1. orthorhombic InAl3AsSb3 [No. 38]: MACE-MPA-0 (machine-learned potential) bulk modulus 51 GPa
2. trigonal VMo2TaS8 [No. 156]: r²SCAN+rVV10 V/N 18.4 Å³/atom
3. orthorhombic MnFe8Ni3 [No. 47], P = 2.5 GPa: DFT (PBEsol) magnetic moment 2.07 μB/atom
4. Cs2InCrCl6 [Fm-3m]: DFT (PBEsol) (remark: not the ground state) magnetic moment 0.30 μB/atom
5. Ti3Au5 [P4/mmm]: DFT (r2SCAN) V/N 17.0 Å³/atom
6. hexagonal WP [No. 194]: DFT (PBEsol) ΔH_f 0.26 eV atom⁻¹
7. orthorhombic BaSrAu3Pb4As [No. 25]: DFT (PBEsol) (remark: without LO-TO splitting) top zone-centre optical mode 137 cm-1
8. trigonal Fr3HI2 [No. 164]: hybrid DFT (HSE06) theoretical direct band gap 3.753 eV, Voigt–Reuss–Hill shear modulus 3.60 GPa, Young's modulus E in the Hill approximation 9.34 GPa, elastic modulus C11 10.59 GPa, elastic modulus C12 5.75 GPa, elastic modulus C13 6.00 GPa